First-principles data

PBE run on (1 1 0) L10 NiFe surface in No. 123, slab thickness = 8.9 Å finished: density of states within about 0.2 eV of the Fermi level = 0.884 states/eV per atom, spin polarisation near the Fermi level = -66.85 %, largest spin moment on one atom = 2.948 μB
PBEsol run on IrPdSi2 in Pmn21, (100) surface, 8.7 Å film finished: density of states within about 0.2 eV of the Fermi level = 0.413 states/eV per atom
WC run on In in I4/mmm, (100) surface, 10.1 Å film (remark: doubtful) finished: density of states within about 0.2 eV of the Fermi level = 0.558 states/eV per atom
LDA run on (0 0 1) TiGeSi surface in No. 15, slab thickness = 10.8 Å finished: density of states within about 0.2 eV of the Fermi level = 0.643 states/eV per atom
LDA run on CoPtAl2 in Pmc21, (010) surface, 5.2 Å film finished: density of states within about 0.2 eV of the Fermi level = 0.655 states/eV per atom
LDA run on (1 1 0) L10 NiZn surface, slab thickness = 7.7 Å finished: density of states within about 0.2 eV of the Fermi level = 0.514 states/eV per atom
LDA run on (10-10) MgScPtSi surface in No. 186, slab thickness = 11.2 Å finished: density of states within about 0.2 eV of the Fermi level = 0.360 states/eV per atom
PBE run on PdNiBiSb in P3m1, (11-20) surface, 6.2 Å film finished: density of states within about 0.2 eV of the Fermi level = 0.754 states/eV per atom
PBEsol run on (0 1 0) PtCuSn2 surface in No. 58, slab thickness = 10.5 Å finished: density of states within about 0.2 eV of the Fermi level = 0.565 states/eV per atom
PBEsol run on NiGe, film, in (100) orientation,, ~8 Å thick, outermost Ge replaced by Si (remark: doubtful) finished: density of states within about 0.2 eV of the Fermi level = 0.584 states/eV per atom
vdW-DF run on YNbSe4 in No. 10, isolated sheet, 2-layer slab (remark: doubtful) finished: density of states within about 0.2 eV of the Fermi level = 0.164 states/eV per atom
PBEsol run on (1 0 0) ZrVP surface in No. 62, slab thickness = 9.8 Å finished: density of states within about 0.2 eV of the Fermi level = 0.685 states/eV per atom
PBEsol run on (1 1 0) BeCo2Si surface in No. 225, slab thickness = 7.5 Å finished: density of states within about 0.2 eV of the Fermi level = 0.650 states/eV per atom
r²SCAN run on (1 1 0) W2Mo surface in No. 67, slab thickness = 6.4 Å finished: density of states within about 0.2 eV of the Fermi level = 0.885 states/eV per atom
revPBE+D3 run on (1 0 0) Au3In surface in No. 59, slab thickness = 7.1 Å finished: density of states within about 0.2 eV of the Fermi level = 0.424 states/eV per atom
PBE run on (1 0 0) Pt2GeSi surface in No. 31, slab thickness = 5.5 Å finished: density of states within about 0.2 eV of the Fermi level = 0.474 states/eV per atom
AM05 run on Ti, film, in (0001) orientation,, ~12 Å thick, outermost Ti replaced by Zr finished: density of states within about 0.2 eV of the Fermi level = 0.875 states/eV per atom
PW91 run on (10-10) delafossite PdCoO2 surface in No. 166, slab thickness = 5.0 Å finished: density of states within about 0.2 eV of the Fermi level = 0.834 states/eV per atom
PBE run on MnP-type PdGe in Pnma, (100) surface, 11.4 Å film finished: density of states within about 0.2 eV of the Fermi level = 0.392 states/eV per atom
PBE run on monoclinic CoGe in No. 12 (remark: doubtful: the average over energy may be far from the value at the Fermi level itself, and can even change the other way) finished: density of states within about 0.2 eV of the Fermi level = 0.573 states/eV per atom
PBE run on (0 0 1) MoPt2-type VPt2 surface in No. 71, slab thickness = 12.6 Å finished: density of states within about 0.2 eV of the Fermi level = 1.175 states/eV per atom
PBEsol run on W2CSi in P-6m2, (11-20) surface, 5.9 Å film finished: density of states within about 0.2 eV of the Fermi level = 0.494 states/eV per atom
r²SCAN run on RhAl3 in No. 123 finished: density of states within about 0.2 eV of the Fermi level = 0.366 states/eV per atom, mean Fermi velocity = 7.491 10⁵ m/s
vdW-DF-cx run on (1 1 0) RuCoSi2 surface in No. 123, slab thickness = 8.1 Å finished: density of states within about 0.2 eV of the Fermi level = 0.392 states/eV per atom
PBE run on (1 0 0) TiNbGeSi3 surface in No. 5, slab thickness = 8.4 Å finished: density of states within about 0.2 eV of the Fermi level = 0.563 states/eV per atom
PBE run on Hf2Zr2N3 in R3m, (11-20) surface, 8.0 Å film finished: density of states within about 0.2 eV of the Fermi level = 0.539 states/eV per atom
LDA run on B2 RuAl finished: density of states within about 0.2 eV of the Fermi level = 0.766 states/eV per atom, mean Fermi velocity = 5.734 10⁵ m/s
PBE run on (1 1 0) TiNb surface in No. 141, slab thickness = 6.8 Å finished: density of states within about 0.2 eV of the Fermi level = 1.580 states/eV per atom
PW91 run on TiSnSe4 in No. 12, isolated sheet, 2-layer slab finished: density of states within about 0.2 eV of the Fermi level = 0.228 states/eV per atom
PBEsol run on (0 0 1) CoAl2 surface in No. 139, slab thickness = 16.6 Å finished: density of states within about 0.2 eV of the Fermi level = 0.708 states/eV per atom
PBE run on AuCu, film, in (110) orientation,, ~10 Å thick, outermost Au replaced by Ga (remark: doubtful) finished: density of states within about 0.2 eV of the Fermi level = 0.325 states/eV per atom
PBEsol run on (11-20) FeMo2 surface in No. 164, slab thickness = 10.9 Å finished: density of states within about 0.2 eV of the Fermi level = 0.851 states/eV per atom, spin polarisation near the Fermi level = -3.38 %, largest spin moment on one atom = 2.408 μB